compound & space group & case & theory & result \\
\hline
trigonal ThCu$_2$P$_2$ & P$\bar{3}$m1, No. 164 & temperature: 300 & r2SCAN & lattice thermal conductivity in its best direction at 300 K by the Boltzmann equation in r2SCAN 10.63 W/(m K); lattice thermal conductivity in r2SCAN at 300 K in the worst direction 5.36 W/(m K); ratio of the lattice thermal conductivity in r2SCAN at 300 K in the best direction to that in the worst 2.0; mean lattice thermal conductivity with one isotope of each element at 300 K by the Boltzmann equation in r2SCAN 8.99 W/(m K); mean width of the phonons, as a share of their frequency, in r2SCAN at 300 K 0.9 %; share of the lattice thermal conductivity that is tunnelling between modes at 300 K by the Boltzmann equation in r2SCAN 1 % \\
LiAlSe2 & Pna21 & - & r2SCAN & lattice thermal conductivity in its best direction at 300 K by the Boltzmann equation in r2SCAN 9.94 W/(m K); free path beyond which half of the heat is carried at 300 K by the Boltzmann equation in r2SCAN 160.7 nm; mean lattice thermal conductivity with one isotope of each element at 300 K by the Boltzmann equation in r2SCAN 9.60 W/(m K); share of the heat-carrying phonons' scattering that is by four-phonon collisions at 300 K by the Boltzmann equation in r2SCAN 11 % \\
orthorhombic LaAuO$_3$ & Pnma, No. 62 & temperature: 300 & r2SCAN & lattice thermal conductivity in its best direction at 300 K by the Boltzmann equation in r2SCAN 6.22 W/(m K); lattice thermal conductivity in r2SCAN at 300 K in the worst direction 1.89 W/(m K); ratio of the lattice thermal conductivity in r2SCAN at 300 K in the best direction to that in the worst 3.3; mean lattice thermal conductivity with one isotope of each element at 300 K by the Boltzmann equation in r2SCAN 4.15 W/(m K); mean width of the phonons, as a share of their frequency, in r2SCAN at 300 K 2.1 %; share of the lattice thermal conductivity that is tunnelling between modes at 300 K by the Boltzmann equation in r2SCAN 7 % \\
orthorhombic K$_2$ZnO$_2$ & Ibam, No. 72 & temperature: 300 & r2SCAN & lattice thermal conductivity in its best direction at 300 K by the Boltzmann equation in r2SCAN 2.16 W/(m K); lattice thermal conductivity in its worst direction at 300 K by the Boltzmann equation in r2SCAN 0.95 W/(m K); ratio of the best direction's lattice thermal conductivity to the worst's at 300 K by the Boltzmann equation in r2SCAN 2.27; mean lattice thermal conductivity with one isotope of each element at 300 K by the Boltzmann equation in r2SCAN 1.57 W/(m K); mean width of the phonons, as a share of their frequency, at 300 K by the Boltzmann equation in r2SCAN 6.3 %; free path beyond which half of the heat is carried at 300 K by the Boltzmann equation in r2SCAN 2.3 nm \\
Rh$_2$O$_3$(II) & - & temperature: 300 & r2SCAN & lattice thermal conductivity in its best direction at 300 K by the Boltzmann equation in r2SCAN 51.62 W/(m K); mean lattice thermal conductivity with one isotope of each element at 300 K by the Boltzmann equation in r2SCAN 48.49 W/(m K); mean width of the phonons, as a share of their frequency, in r2SCAN at 300 K 0.4 %; share of the heat-carrying phonons' scattering that is by four-phonon collisions at 300 K by the Boltzmann equation in r2SCAN 2 %; free path beyond which half of the heat is carried at 300 K by the Boltzmann equation in r2SCAN 122.6 nm \\
trigonal Al$_2$WO$_6$ & P$\bar{3}$1m, No. 162 & temperature: 300 & r2SCAN & lattice thermal conductivity in its best direction at 300 K by the Boltzmann equation in r2SCAN 25.39 W/(m K); mean lattice thermal conductivity with one isotope of each element at 300 K by the Boltzmann equation in r2SCAN 22.68 W/(m K); share of the heat-carrying phonons' scattering that is by four-phonon collisions at 300 K by the Boltzmann equation in r2SCAN 2 %; free path beyond which half of the heat is carried at 300 K by the Boltzmann equation in r2SCAN 64.8 nm \\
PtP2O7 & P21/c & - & r2SCAN & lattice thermal conductivity in its best direction at 300 K by the Boltzmann equation in r2SCAN 10.11 W/(m K); free path beyond which half of the heat is carried at 300 K by the Boltzmann equation in r2SCAN 95.2 nm; mean lattice thermal conductivity with one isotope of each element at 300 K by the Boltzmann equation in r2SCAN 7.81 W/(m K); share of the heat-carrying phonons' scattering that is by four-phonon collisions at 300 K by the Boltzmann equation in r2SCAN 17 % \\
hexagonal CaCuAs & P6$_3$/mmc, No. 194 & temperature: 300 & r2SCAN & lattice thermal conductivity in its best direction at 300 K by the Boltzmann equation in r2SCAN 6.28 W/(m K); lattice thermal conductivity in its worst direction at 300 K by the Boltzmann equation in r2SCAN 3.16 W/(m K); ratio of the best direction's lattice thermal conductivity to the worst's at 300 K by the Boltzmann equation in r2SCAN 1.99; mean lattice thermal conductivity with one isotope of each element at 300 K by the Boltzmann equation in r2SCAN 5.31 W/(m K); mean width of the phonons, as a share of their frequency, in r2SCAN at 300 K 1.5 %; share of the lattice thermal conductivity that is tunnelling between modes at 300 K by the Boltzmann equation in r2SCAN 3 % \\
double perovskite Sr$_2$YTaO$_6$ & - & - & r2SCAN & lattice thermal conductivity in its best direction at 300 K by the Boltzmann equation in r2SCAN 3.35 W/(m K); free path beyond which half of the heat is carried at 300 K by the Boltzmann equation in r2SCAN 25.6 nm; mean lattice thermal conductivity with one isotope of each element at 300 K by the Boltzmann equation in r2SCAN 3.14 W/(m K); share of the heat-carrying phonons' scattering that is by four-phonon collisions at 300 K by the Boltzmann equation in r2SCAN 10 % \\
SmTaO4 & P2/c & temperature: 300 & r2SCAN & lattice thermal conductivity in its best direction at 300 K by the Boltzmann equation in r2SCAN 8.88 W/(m K); mean lattice thermal conductivity with one isotope of each element at 300 K by the Boltzmann equation in r2SCAN 7.52 W/(m K); share of the heat-carrying phonons' scattering that is by four-phonon collisions at 300 K by the Boltzmann equation in r2SCAN 4 %; free path beyond which half of the heat is carried at 300 K by the Boltzmann equation in r2SCAN 36.4 nm; lattice thermal conductivity along a at 300 K by the Boltzmann equation in r2SCAN 8.10 W/(m K); lattice thermal conductivity along b at 300 K by the Boltzmann equation in r2SCAN 5.70 W/(m K) \\
KGaSi & P63/mmc & - & r2SCAN & lattice thermal conductivity in its best direction at 300 K by the Boltzmann equation in r2SCAN 12.16 W/(m K); free path beyond which half of the heat is carried at 300 K by the Boltzmann equation in r2SCAN 22.7 nm; mean lattice thermal conductivity with one isotope of each element at 300 K by the Boltzmann equation in r2SCAN 9.45 W/(m K); share of the heat-carrying phonons' scattering that is by four-phonon collisions at 300 K by the Boltzmann equation in r2SCAN 26 %; share of the lattice thermal conductivity in r2SCAN at 300 K that is left in grains of 50 nm 62 % \\
baddeleyite-type TaON & - & temperature: 300 & r2SCAN & lattice thermal conductivity in its best direction at 300 K by the Boltzmann equation in r2SCAN 24.83 W/(m K); lattice thermal conductivity in its worst direction at 300 K by the Boltzmann equation in r2SCAN 22.80 W/(m K); ratio of the best direction's lattice thermal conductivity to the worst's at 300 K by the Boltzmann equation in r2SCAN 1.09; mean lattice thermal conductivity with one isotope of each element at 300 K by the Boltzmann equation in r2SCAN 24.12 W/(m K); mean width of the phonons, as a share of their frequency, at 300 K by the Boltzmann equation in r2SCAN 0.9 %; share of the lattice thermal conductivity that is tunnelling between modes at 300 K by the Boltzmann equation in r2SCAN 1 % \\
Sr2MgWO6 & I4/m & temperature: 300 & r2SCAN & lattice thermal conductivity in its best direction at 300 K by the Boltzmann equation in r2SCAN 2.95 W/(m K); mean lattice thermal conductivity with one isotope of each element at 300 K by the Boltzmann equation in r2SCAN 2.69 W/(m K); share of the heat-carrying phonons' scattering that is by four-phonon collisions at 300 K by the Boltzmann equation in r2SCAN 19 %; free path beyond which half of the heat is carried at 300 K by the Boltzmann equation in r2SCAN 2.6 nm \\
ScF3 & Pnma & temperature: 300 & r2SCAN & lattice thermal conductivity in its best direction at 300 K by the Boltzmann equation in r2SCAN 5.07 W/(m K); mean lattice thermal conductivity with one isotope of each element at 300 K by the Boltzmann equation in r2SCAN 4.01 W/(m K); share of the heat-carrying phonons' scattering that is by four-phonon collisions at 300 K by the Boltzmann equation in r2SCAN 9 %; free path beyond which half of the heat is carried at 300 K by the Boltzmann equation in r2SCAN 5.6 nm \\
tetragonal Na$_4$MgCr$_3$O$_{12}$ & I$\bar{4}$, No. 82 & temperature: 300 & r2SCAN & lattice thermal conductivity in its best direction at 300 K by the Boltzmann equation in r2SCAN 1.01 W/(m K); mean lattice thermal conductivity with one isotope of each element at 300 K by the Boltzmann equation in r2SCAN 0.89 W/(m K); share of the heat-carrying phonons' scattering that is by four-phonon collisions at 300 K by the Boltzmann equation in r2SCAN 36 %; free path beyond which half of the heat is carried at 300 K by the Boltzmann equation in r2SCAN 3.6 nm \\
rhombohedral Ir$_2$S$_3$ & R$\bar{3}$c, No. 167 & temperature: 300 & r2SCAN & lattice thermal conductivity in its best direction at 300 K by the Boltzmann equation in r2SCAN 33.16 W/(m K); lattice thermal conductivity in its worst direction at 300 K by the Boltzmann equation in r2SCAN 31.46 W/(m K); ratio of the best direction's lattice thermal conductivity to the worst's at 300 K by the Boltzmann equation in r2SCAN 1.05; mean lattice thermal conductivity with one isotope of each element at 300 K by the Boltzmann equation in r2SCAN 32.78 W/(m K); mean width of the phonons, as a share of their frequency, at 300 K by the Boltzmann equation in r2SCAN 0.3 %; share of the lattice thermal conductivity that is tunnelling between modes at 300 K by the Boltzmann equation in r2SCAN 0.0 % \\
hexagonal RbSrBiO$_3$ & P6$_3$, No. 173 & temperature: 300 & r2SCAN & lattice thermal conductivity in its best direction at 300 K by the Boltzmann equation in r2SCAN 1.28 W/(m K); lattice thermal conductivity in its worst direction at 300 K by the Boltzmann equation in r2SCAN 1.04 W/(m K); ratio of the best direction's lattice thermal conductivity to the worst's at 300 K by the Boltzmann equation in r2SCAN 1.23; mean lattice thermal conductivity with one isotope of each element at 300 K by the Boltzmann equation in r2SCAN 1.12 W/(m K); mean width of the phonons, as a share of their frequency, at 300 K by the Boltzmann equation in r2SCAN 6.0 %; share of the lattice thermal conductivity that is tunnelling between modes at 300 K by the Boltzmann equation in r2SCAN 28 % \\
tetragonal CuInGe$_2$P$_4$ & I$\bar{4}$, No. 82 & temperature: 300 & r2SCAN & lattice thermal conductivity in its best direction at 300 K by the Boltzmann equation in r2SCAN 26.70 W/(m K); lattice thermal conductivity in its worst direction at 300 K by the Boltzmann equation in r2SCAN 23.68 W/(m K); ratio of the best direction's lattice thermal conductivity to the worst's at 300 K by the Boltzmann equation in r2SCAN 1.13; mean lattice thermal conductivity with one isotope of each element at 300 K by the Boltzmann equation in r2SCAN 26.47 W/(m K); mean width of the phonons, as a share of their frequency, at 300 K by the Boltzmann equation in r2SCAN 0.6 %; share of the lattice thermal conductivity that is tunnelling between modes at 300 K by the Boltzmann equation in r2SCAN 0.0 % \\
orthorhombic NaBaBr$_3$ & Pnma, No. 62 & temperature: 300 & r2SCAN & lattice thermal conductivity in its best direction at 300 K by the Boltzmann equation in r2SCAN 0.49 W/(m K); lattice thermal conductivity in its worst direction at 300 K by the Boltzmann equation in r2SCAN 0.34 W/(m K); ratio of the best direction's lattice thermal conductivity to the worst's at 300 K by the Boltzmann equation in r2SCAN 1.44; mean lattice thermal conductivity with one isotope of each element at 300 K by the Boltzmann equation in r2SCAN 0.40 W/(m K); mean width of the phonons, as a share of their frequency, at 300 K by the Boltzmann equation in r2SCAN 7.6 %; share of the lattice thermal conductivity that is tunnelling between modes at 300 K by the Boltzmann equation in r2SCAN 42 % \\
monoclinic AlHfF$_7$ & P2$_1$, No. 4 & temperature: 300 & r2SCAN & lattice thermal conductivity in its best direction at 300 K by the Boltzmann equation in r2SCAN 5.44 W/(m K); mean lattice thermal conductivity with one isotope of each element at 300 K by the Boltzmann equation in r2SCAN 4.83 W/(m K); share of the heat-carrying phonons' scattering that is by four-phonon collisions at 300 K by the Boltzmann equation in r2SCAN 8 %; free path beyond which half of the heat is carried at 300 K by the Boltzmann equation in r2SCAN 19.7 nm \\
monoclinic Tm$_2$S$_3$ & P2$_1$/m, No. 11 & - & r2SCAN & lattice thermal conductivity in its best direction at 300 K by the Boltzmann equation in r2SCAN 4.01 W/(m K); free path beyond which half of the heat is carried at 300 K by the Boltzmann equation in r2SCAN 25.5 nm; mean lattice thermal conductivity with one isotope of each element at 300 K by the Boltzmann equation in r2SCAN 2.84 W/(m K); share of the heat-carrying phonons' scattering that is by four-phonon collisions at 300 K by the Boltzmann equation in r2SCAN 6 % \\
half-Heusler TiCoAs & F$\bar{4}$3m, No. 216 & temperature: 300 & r2SCAN & lattice thermal conductivity in its best direction at 300 K by the Boltzmann equation in r2SCAN 36.08 W/(m K); lattice thermal conductivity in its worst direction at 300 K by the Boltzmann equation in r2SCAN 36.08 W/(m K); ratio of the best direction's lattice thermal conductivity to the worst's at 300 K by the Boltzmann equation in r2SCAN 1.00; mean lattice thermal conductivity with one isotope of each element at 300 K by the Boltzmann equation in r2SCAN 36.92 W/(m K); mean width of the phonons, as a share of their frequency, at 300 K by the Boltzmann equation in r2SCAN 0.2 %; share of the lattice thermal conductivity that is tunnelling between modes at 300 K by the Boltzmann equation in r2SCAN 0.0 % \\
orthorhombic BaIn$_2$Te$_4$ & Cccm, No. 66 & temperature: 300, grain: 50 & r2SCAN & lattice thermal conductivity in its best direction at 300 K by the Boltzmann equation in r2SCAN 1.80 W/(m K); lattice thermal conductivity in its worst direction at 300 K by the Boltzmann equation in r2SCAN 0.97 W/(m K); ratio of the best direction's lattice thermal conductivity to the worst's at 300 K by the Boltzmann equation in r2SCAN 1.85; mean lattice thermal conductivity with one isotope of each element at 300 K by the Boltzmann equation in r2SCAN 1.26 W/(m K); mean width of the phonons, as a share of their frequency, at 300 K by the Boltzmann equation in r2SCAN 1.9 %; share of the lattice thermal conductivity that is tunnelling between modes at 300 K by the Boltzmann equation in r2SCAN 5 % \\
half-Heusler HfIrSb & F-43m & temperature: 300 & r2SCAN & lattice thermal conductivity in its best direction at 300 K by the Boltzmann equation in r2SCAN 22.31 W/(m K); lattice thermal conductivity in its worst direction at 300 K by the Boltzmann equation in r2SCAN 22.31 W/(m K); ratio of the best direction's lattice thermal conductivity to the worst's at 300 K by the Boltzmann equation in r2SCAN 1.00; mean lattice thermal conductivity with one isotope of each element at 300 K by the Boltzmann equation in r2SCAN 22.79 W/(m K); mean width of the phonons, as a share of their frequency, at 300 K by the Boltzmann equation in r2SCAN 0.3 %; share of the lattice thermal conductivity that is tunnelling between modes at 300 K by the Boltzmann equation in r2SCAN 0.0 % \\